{"formula": "Ga6As2SbP3", "sg": "No. 8", "xc": "PBE+D3", "remark": "doubtful: it includes the strain energy of another functional's geometry", "enthalpy of formation [eV/atom]": -0.32}
{"formula": "NaMoO3", "sg": "R-3c", "xc": "GGA-PBEsol", "enthalpy of formation [eV/atom]": -2.14}
{"formula": "WMoO4", "sg": "No. 187", "xc": "PBE+D3(BJ)", "enthalpy of formation [eV/atom]": -1.90}
{"formula": "cesium silicofluoride (Cs2SiF6)", "sg": "No. 225", "measured": "formation enthalpy = -2801 kJ/mol, or -3.226 eV/atom (298 K)", "xc": "r²SCAN", "enthalpy of formation [eV/atom]": -3.43}
{"formula": "GeSn2SiO8", "sg": "P3", "xc": "PBE+D3", "remark": "doubtful: it includes the strain energy of another functional's geometry", "enthalpy of formation [eV/atom]": -1.68}
{"formula": "HfGeSn2O8", "sg": "No. 119", "xc": "r²SCAN", "enthalpy of formation [eV/atom]": -1.92}
{"formula": "LiZn3", "sg": "No. 194", "xc": "GGA-PBEsol", "enthalpy of formation [eV/atom]": -0.16}
{"formula": "La2NiSi3", "sg": "No. 187", "xc": "DFT-LDA", "enthalpy of formation [eV/atom]": -0.74}
{"formula": "Ga2PAs", "sg": "No. 31", "xc": "revPBE+D3(BJ)", "enthalpy of formation [eV/atom]": -0.30}
{"formula": "AgCu5Sn2", "sg": "No. 25", "xc": "GGA-PBE", "enthalpy of formation [eV/atom]": 0.03}
{"formula": "ScAl3O6", "sg": "No. 8", "xc": "SCAN", "enthalpy of formation [eV/atom]": -3.41}
{"formula": "MnCoBi4", "sg": "No. 10", "xc": "SevenNet-l3i5 (machine-learned potential)", "remark": "doubtful: it relaxed to a cell whose proportions differ from the given one's by over 8%", "enthalpy of formation [eV/atom]": 0.12}
{"formula": "In3AlP4", "sg": "No. 121", "xc": "GGA-PBEsol", "enthalpy of formation [eV/atom]": -0.30}
{"formula": "TiNb3Ru6Al2", "sg": "No. 164", "xc": "r²SCAN", "remark": "doubtful: it includes the strain energy of another functional's geometry", "enthalpy of formation [eV/atom]": -0.69}
{"formula": "LaYRe4Si2C2", "sg": "No. 38", "xc": "PW91", "remark": "doubtful: it includes the strain energy of another functional's geometry", "enthalpy of formation [eV/atom]": -0.46}
{"formula": "MoReNi4", "sg": "No. 12", "xc": "GGA-PBE", "enthalpy of formation [eV/atom]": -0.06}